| formula | system | functional | remark | result |
|---|---|---|---|---|
| gaseous FeCp(SiH3)(CO)2⁺ | doublet, cation of: dicarbonyl(cyclopentadienyl)(silyl)iron | ωB97X-D3(BJ) | - | zero-point energy 3.546 eV |
| gaseous PtO(OH)2⁻ | doublet, anion of: dihydroxooxoplatinum | ωB97X-D3(BJ) | - | zero-point energy 0.803 eV; lowest harmonic wavenumber 102 cm-1; highest harmonic wavenumber 3898 cm-1 |
| gaseous AlMeBr2⁺ | doublet, cation of: dibromo(methyl)aluminium | ωB97X-D3(BJ) | - | zero-point energy 1.039 eV; lowest harmonic wavenumber 28 cm-1; highest harmonic wavenumber 3163 cm-1 |
| gaseous SnMe(NH2) | name: amido(methyl)tin | ωB97X-D3(BJ) | - | zero-point energy 1.645 eV; lowest harmonic wavenumber 44 cm-1; highest harmonic wavenumber 3700 cm-1 |
| gaseous MoO(Me-amd)⁻ | triplet, anion of: (N,N'-dimethylacetamidinato)oxomolybdenum | ωB97X-D3(BJ) | a ground state's spin is unsure | zero-point energy 3.636 eV |
| gaseous Ga(NH3) | name: amminegallium | ωB97X-D3(BJ) | - | zero-point energy 0.974 eV; lowest harmonic wavenumber 181 cm-1; highest harmonic wavenumber 3636 cm-1 |
| gaseous TaF4(NH2)⁺ | doublet, cation of: amidotetrafluorotantalum | ωB97X-D3(BJ) | - | zero-point energy 0.908 eV; lowest harmonic wavenumber 70 cm-1; highest harmonic wavenumber 3535 cm-1 |
| gaseous BMe3(NMe3)⁺ | doublet, cation of: trimethyl(trimethylamine)boron | ωB97X-D3(BJ) | - | zero-point energy 6.529 eV |
| gaseous Mo(PhEt)(CO)3 | name: tricarbonyl(ethylbenzene)molybdenum | ωB97X-D3(BJ) | - | zero-point energy 5.054 eV |
| gaseous MeSO3H | name: methanesulfonic acid | ωB97X-D3(BJ) | - | zero-point energy 1.717 eV |
| gaseous Ag(NH3)⁺ | singlet, cation of: amminesilver | ωB97X-D3(BJ) | - | zero-point energy 1.050 eV; lowest harmonic wavenumber 363 cm-1; highest harmonic wavenumber 3591 cm-1 |
| gaseous Cr(PF3)2 | name: bis(trifluorophosphine)chromium | ωB97X-D3(BJ) | - | zero-point energy 0.550 eV |
| gaseous RuO2F | name: fluorodioxoruthenium | ωB97X-D3(BJ) | - | zero-point energy 0.211 eV |
| gaseous BH2Et⁺ | doublet, cation of: ethylborane | ωB97X-D3(BJ) | - | zero-point energy 2.261 eV |
| gaseous SiH(CF3) | name: hydrido(trifluoromethyl)silicon | ωB97X-D3(BJ) | - | zero-point energy 0.560 eV; lowest harmonic wavenumber 36 cm-1; highest harmonic wavenumber 2124 cm-1 |
| gaseous SiF2(NCO)⁻ | singlet, anion of: difluoro(isocyanato)silicon | ωB97X-D3(BJ) | - | zero-point energy 0.496 eV; lowest harmonic wavenumber 37 cm-1; highest harmonic wavenumber 2332 cm-1 |